According to HISS, an O vacancy with added 2 H near the interface of amorphous Al2O3 on amorphous InGaZnO4 (0.7 Å into the amorphous InGaZnO4 from interface 2) (remark: one site in one model; a lower structure may be missing; the passivant doesn't stay bonded at the defect; an unsure charge correction; its depth differs with its charge; not checked against measurements) has an energy required to remove 2 H as free atoms, with EF at the VBM of amorphous InGaZnO₄ of 12.60 eV and an E_bind(2 H) referenced to free atoms, positive for binding, at EF = midgap of a-InGaZnO₄ of 9.05 eV.

According to HISS, defect complex V_O + 2 H near the heterointerface of an amorphous SiO₂ film on amorphous InGaZnO₄ (0.8 Å into the a-InGaZnO₄ from interface 1) (remark: one site in one model; a lower structure may be missing; the passivant doesn't stay bonded at the defect; not checked against measurements) has an energy required to remove 2 H as free atoms, with the charge staying at +2 of 5.63 eV and a binding energy against dissociation into 2 free H atoms (positive = bound), at EF = EC of amorphous InGaZnO₄ of 5.63 eV.

According to r2SCAN, defect complex V_O + 2 H near the heterointerface of an amorphous Al₂O₃ film on amorphous InGa₃Zn₂O₈ (0.8 Å into the a-InGa₃Zn₂O₈ from interface 2) (remark: one site in one model; a lower structure may be missing; the passivant doesn't stay bonded at the defect; not checked against measurements) has an energy required to remove 2 H as free atoms, with EF at the VBM of amorphous InGa₃Zn₂O₈ of 9.18 eV, an E_bind(2 H) referenced to free atoms, positive for binding, at EF = midgap of a-InGa₃Zn₂O₈ of 7.47 eV and a binding energy against dissociation into 2 free H atoms (positive = bound), at EF = EC of amorphous InGa₃Zn₂O₈ of 5.76 eV.

At the HSE06 level, defect complex V_O + 2 H near the heterointerface of an amorphous HfO₂ film on amorphous InGa₃Zn₂O₈ (5.8 Å into the a-HfO₂ from interface 1) (remark: one site in one model; a lower structure may be missing; not checked against measurements) shows an energy required to remove 2 H as free atoms, with the charge staying at +2 of 4.72 eV.

At the HISS level, defect complex V_O + 2 H near the heterointerface of an amorphous Al₂O₃ film on amorphous InGaZn₄O₇ (0.2 Å into the a-Al₂O₃ from interface 1) (remark: one site in one model; its depth differs with its charge; not checked against measurements) shows a binding energy against dissociation into 2 free H atoms (positive = bound), at EF = EC of amorphous InGaZn₄O₇ of 5.49 eV.

At the HISS level, defect complex V_O + 2 H near the heterointerface of an amorphous HfO₂ film on amorphous InGaZn₄O₇ (0.9 Å into the a-InGaZn₄O₇ from interface 2) (remark: one site in one model; not checked against measurements) shows an energy required to remove 2 H as free atoms, with the charge staying at 0 of 4.25 eV.

At the HSE06 level, defect complex V_O + 2 H near the heterointerface of an amorphous HfO₂ film on amorphous In₂O₃ (1.3 Å into the a-In₂O₃ from interface 1) (remark: one site in one model; a nearby site is lower; a lower state of another sort isn't counted; a lower structure may be missing; the passivant doesn't stay bonded at the defect; not checked against measurements) shows an energy required to remove 2 H as free atoms, with EF at the VBM of amorphous In₂O₃ of 9.63 eV, an E_bind(2 H) referenced to free atoms, positive for binding, at EF = midgap of a-In₂O₃ of 7.59 eV and a binding energy against dissociation into 2 free H atoms (positive = bound), at EF = EC of amorphous In₂O₃ of 5.55 eV.

According to HISS, a regular Si-Si bond with added 2 H near the interface of SiO2 on Si(001) (0.2 Å into the a-SiO₂ from interface 2) (remark: one site in one model; not checked against measurements) has an energy required to remove 2 H as free atoms, with the charge staying at 0 of 4.10 eV, a binding energy (positive if bound) relative to 2 free H atoms (Fermi level at the VBM of Si) of 4.10 eV, a binding energy (positive if bound) relative to 2 free H atoms (Fermi level at mid-gap of Si) of 4.10 eV and a binding energy (positive if bound) relative to 2 free H atoms (Fermi level at the CBM of Si) of 4.10 eV.